First-principles data

HSE06 on r²SCAN geometries run on amorphous InGaZnO4 with a low mass density of 4.75 g cm⁻³, Ga atom (bonded to 4 O; 3.85 Å from the defect) at interstitial H (charge -1; as a hydroxyl; nearest metals Zn at 2.5 Å, Zn at 2.5 Å, Zn at 3.2 Å, Ga at 3.6 Å and In at 3.6 Å) (remark: such values missed their lab check; a learned potential made the glass; metals trap two of the electrons, and in HSE06 such forms are almost never as stable as charge +1) finished: gallium-71 quadrupolar coupling C_Q = 24.4 MHz
HSE06 on r²SCAN geometries run on gallium zinc oxide (amorphous, 2 Ga per 1 Zn), Ga atom (with a share of the trapped electrons; neighbours O at 1.94, 1.95 and 2.05 Å; nearest metal Zn at 2.42 Å; 4.25 Å from the defect) at interstitial H (charge -1; as a hydroxyl; nearest metals Zn at 2.6 Å, Zn at 2.6 Å, Zn at 2.6 Å, Zn at 2.7 Å and Zn at 2.7 Å) (remark: such values missed their lab check; a learned potential made the glass; metals trap two of the electrons, and in HSE06 such forms are almost never as stable as charge +1; includes a lasting rearrangement of the glass) finished: gallium-71 quadrupolar coupling C_Q = -28.2 MHz, quadrupolar asymmetry = 0.40
LAK on r²SCAN geometries run on amorphous InGaZnO_x (In/Ga/Zn molar ratio 1/3/2), Ga atom (with a share of the trapped electrons; neighbours O at 1.90, 1.92 and 1.95 Å; nearest metal Ga at 2.40 Å; 1.79 Å from the defect) at an O vacancy holding one H (charge -1; as H on metal; the missing O was bonded to 3 Ga; nearest metals Ga at 1.6 Å, Ga at 1.8 Å, Ga at 2.1 Å, Ga at 3.4 Å and Ga at 3.6 Å) (remark: such values missed their lab check; a learned potential made the glass; metals trap two of the electrons, and in HSE06 such forms are almost never as stable as charge +1) finished: gallium-71 quadrupolar coupling C_Q = -25.1 MHz, quadrupolar asymmetry = 0.66
LAK on r²SCAN geometries run on amorphous InGaZnO_x (In/Ga/Zn molar ratio 2/2/1), Ga atom (bonded to 4 O; 3.59 Å from the defect) at interstitial H (charge -1; as a hydroxyl; nearest metals Zn at 2.4 Å, Ga at 2.5 Å, In at 2.5 Å, In at 3.0 Å and Ga at 3.2 Å) (remark: such values missed their lab check; a learned potential made the glass; it may ionize in a larger cell; metals trap two of the electrons, and in HSE06 such forms are almost never as stable as charge +1) finished: gallium-71 quadrupolar coupling C_Q = 10.8 MHz
r2SCAN meta-GGA run on amorphous In-Ga-Zn oxide (In:Ga:Zn = 1:1:2), Ga atom (neighbours O at 1.80, 1.82 and 1.86 Å; H at 1.68 Å; nearest metal Zn at 2.88 Å; 1.68 Å from the defect) at an O vacancy holding one H (charge +1; as H on metal; the missing O was bonded to 1 In, 1 Ga and 2 Zn; nearest metals Zn at 1.9 Å, Ga at 1.9 Å, In at 2.2 Å, Zn at 2.4 Å and In at 3.4 Å) (remark: such values missed their lab check; a learned potential made the glass; the sign means little, as η is near 1) finished: gallium-71 quadrupolar coupling C_Q = 16.0 MHz, quadrupolar asymmetry = 0.93
LAK on r²SCAN geometries run on indium gallium oxide (amorphous, 1 In per 5 Ga), Ga atom (bonded to 4 O at 1.82 to 1.88 Å), defect-free, quenched sample 2 (remark: such values missed their lab check; a learned potential made the glass) finished: gallium-71 quadrupolar coupling C_Q = -13.3 MHz
HSE06 on r²SCAN geometries run on a-Ga2O3, Ga atom (bonded to 5 O; 3.87 Å from the defect) at an O vacancy (charge 0; the missing O was bonded to 3 Ga; nearest metals Ga at 1.7 Å, Ga at 1.9 Å, Ga at 3.1 Å, Ga at 3.2 Å and Ga at 3.7 Å) (remark: such values missed their lab check; a learned potential made the glass; includes a lasting rearrangement of the glass) finished: gallium-71 quadrupolar coupling C_Q = -20.8 MHz
HSE06 on r²SCAN geometries run on amorphous InGaZnO_x (In/Ga/Zn molar ratio 2/1/1), Ga atom (bonded to 4 O; 3.32 Å from the defect) at an O vacancy (charge 0; the missing O was bonded to 3 In and 1 Zn; nearest metals In at 1.8 Å, In at 2.0 Å, Zn at 2.1 Å, In at 2.6 Å and Ga at 3.3 Å) (remark: such values missed their lab check; a learned potential made the glass; the sign means little, as η is near 1) finished: gallium-71 quadrupolar coupling C_Q = 10.6 MHz